Calculated properties

## amorphous Al2O3 bearing 7.2 OH groups per square nanometer, C atom (bonded to 3 H and N; one of 4 alike) of intact adsorbed SiH2(NMe2)2, coverage 0.90 per nm²
PBEsol ΔSCF on r²SCAN+rVV10 geometries results
remark: its lab check passed, but had no case like this; one small patch, and a learned potential made the glass; the surface is metastable, as it has a lower form
carbon 1s ionisation energy referred to the adsorbate-free surface's vacuum level after calibration against a single measured line: 291.00 eV

## half-monolayer (2×1) phase of O in triply coordinated sites on Mo(110), C atom (in C3H9Si; bonded to 3 H and Si; one of 3 alike) of reacted SiMe3(OMe) (split into C3H9Si (on O) and CH3O (on Mo)), coverage 0.89 per nm²
PBEsol ΔSCF on r²SCAN+rVV10 geometries results
remark: its lab check passed, but had no case like this; other products may be lower
C 1s BE (vs. EF, one-point calibration to experiment): 284.14 eV

## pristine rhodium (111) substrate, C atom (in CO; bonded to O, and to 3 Rh of the surface; one of 2 alike) of reacted W(CO)6 (split into C4O4W (on Rh) and 2 × CO (on Rh)), coverage 1.01 per nm²
RPBE ΔSCF on r²SCAN+rVV10 geometries results
remark: its lab check passed, but had no case like this; other products may be lower
C 1s BE (vs. EF, one-point calibration to experiment): 285.19 eV

## SiO2 (amorphous, Si-CH3 coverage 4.1 nm⁻²), C atom (in CH3; bonded to 3 H, and to Si of the surface) of reacted InMe3 (split into C2H6In (on O) and CH3 (on Si)), coverage 0.69 per nm²
HSE06 ΔSCF on r²SCAN+rVV10 geometries results
remark: its lab check passed, but had no case like this; one small patch, and a learned potential made the glass; other products may be lower
carbon 1s ionisation energy referred to the adsorbate-free surface's vacuum level after calibration against a single measured line: 289.77 eV

## gaseous tris(dimethylamido)(isopropyl)tin (Sn(iPr)(NMe2)3), C atom (bonded to 3 H and N; one of 6 alike), isolated molecule
RPBE ΔSCF on r²SCAN+rVV10 geometries results
binding energy Eb of the carbon 1s level with respect to the vacuum level on a scale anchored to one measured peak: 290.71 eV
C 1s CLS relative to C coordinated to 4 H in an isolated CH4 molecule: -0.13 eV

## bare RuAl(110) surface, C atom (bonded to 3 H and C) of intact adsorbed acetylacetone (enol), coverage 1.00 per nm²
RPBE ΔSCF on r²SCAN+rVV10 geometries results
remark: its lab check passed, but had no case like this
C 1s BE (vs. EF, one-point calibration to experiment): 284.84 eV

## amorphous InGaZnO4 with 6.9 OH per nm², C atom (in C10H31N5Ta; bonded to 3 H and N; one of 10 alike) of reacted Ta(NMe2)5 (turned into C10H31N5Ta (with H from the slab, on Ga and O)), coverage 0.86 per nm²
PBEsol ΔSCF on r²SCAN+rVV10 geometries results
remark: its lab check passed, but had no case like this; one small patch, and a learned potential made the glass; the surface is metastable, as it has a lower form; other products may be lower
carbon 1s ionisation energy referred to the adsorbate-free surface's vacuum level after calibration against a single measured line: 290.53 eV

## bare CoSi2(111) slab whose topmost trilayer is Si–Co–Si, C atom (bonded to 3 H and C; C-C 1.54 Å) of intact adsorbed AlEt3, coverage 0.91 per nm²
RPBE ΔSCF on r²SCAN+rVV10 geometries results
remark: its lab check passed, but had no case like this; at best metastable, as a reacted form is lower
C 1s BE (vs. EF, one-point calibration to experiment): 284.22 eV

## OH-terminated m-HfO2(-111) (terminal OH: 2.3 nm⁻², bridging OH: 2.3 nm⁻²), C atom (in C6H17HfN2O; bonded to 2 H, N and C; one of 2 alike) of the adsorbed product of the step O-Hf(NEtMe)3* + H2O → O-Hf(NEtMe)2(OH)* + HNEtMe (earlier: Hf(NEtMe)4 binds at O-H and loses NEtMe as HNEtMe), coverage 0.76 per nm²
PBEsol ΔSCF on r²SCAN+rVV10 geometries results
remark: its lab check passed, but had no case like this; the product may have lower forms
carbon 1s ionisation energy referred to the adsorbate-free surface's vacuum level after calibration against a single measured line: 290.76 eV

## bare MgO(100) surface, C atom (bonded to 2 O, and to O of the surface) of intact adsorbed CO2, coverage 0.71 per nm²
HSE06 ΔSCF on r²SCAN+rVV10 geometries results
remark: less sure, as electrons probably drifted into a level that the hole pulls down
carbon 1s ionisation energy referred to the adsorbate-free surface's vacuum level after calibration against a single measured line: 294.08 eV

## gaseous (3-aminopropyl)triethoxysilane (APTES), C atom (bonded to 2 H, N and C), isolated molecule
PBEsol ΔSCF on r²SCAN+rVV10 geometries results
binding energy Eb of the carbon 1s level with respect to the vacuum level on a scale anchored to one measured peak: 290.97 eV
C 1s CLS relative to C coordinated to 4 H in an isolated CH4 molecule: 0.13 eV

## pristine iridium (111) substrate, C atom (in C4O4W; bonded to O and W; one of 4 alike) of the adsorbed product of the step W(CO)5* → W(CO)4* + CO* (earlier: W(CO)6 dissociates at its bond to CO), coverage 0.98 per nm²
PBEsol ΔSCF on r²SCAN+rVV10 geometries results
remark: its lab check passed, but had no case like this; the product may have lower forms
C 1s BE (vs. EF, one-point calibration to experiment): 285.45 eV